DFT results

[rigid-ion Morse (force field)] Sn2CaBaO6 (P4/mmm): volume = 13.5 Å³ per atom
[SevenNet-0+D3(BJ) (machine-learned potential)] AlGaIn2Sb4 (R3m): volume = 32.0 Å³ per atom